[the Wannier-Mott model (on r2SCAN's masses and permittivity)] chalcopyrite silver indium disulfide (remark: by the Wannier-Mott model): calculated binding energy of the exciton associated with the optical gap = 0.03 eV
[the Wannier-Mott model (on r2SCAN's masses and permittivity)] Hf2N2S (space group P-3m1) (remark: by the Wannier-Mott model): calculated binding energy of the exciton associated with the optical gap = 0.07 eV